At the RPA@r²SCAN level, MgGe<sub>2</sub> (P6/mmm, No. 191) (remark: doubtful: it includes the strain energy of another functional's geometry) shows a ΔH<sub>f</sub> of 0.16 eV per atom.
At the WC level, Cd<sub>3</sub>Zn<sub>2</sub>Se<sub>2</sub>Te<sub>3</sub> (R3m, No. 160) shows a hole effective mass (harmonic mean over directions) of 0.179 m₀.
According to PBEsol, MgCdZn<sub>2</sub>Se<sub>4</sub> (I-42m, No. 121) has a CBM effective mass of 0.11 m₀.
According to LDA, Ti2VReS8 (Imm2, #44) (remark: doubtful: it includes the strain energy of another functional's geometry) has a ΔH<sub>f</sub> of -1.17 eV per atom.
According to WC, BaAu2 (P6/mmm) has a calculated band-gap energy of 0.00 eV.
According to r²SCAN50, AgCdSbS<sub>4</sub> (C2, No. 5) (I-4-ordered) has a calculated band-gap energy of 4.82 eV.
At the PET-MAD-S 1.6 (machine-learned potential) level, Zr<sub>2</sub>Ti<sub>2</sub>Si<sub>3</sub>GeTe<sub>4</sub> (C2, No. 5) (remark: doubtful: it relaxed to a cell whose proportions differ from the given one's by over 8%) shows a ΔH<sub>f</sub> of -0.78 eV per atom.
At the BEEF-vdW level, TiO<sub>2</sub> (Fd-3m, No. 227) shows a Debye temperature Θ<sub>D</sub> from the average sound velocity of 354.8 K. Experiment gives TiO2 (phase not stated) a Debye temperature of 782 K.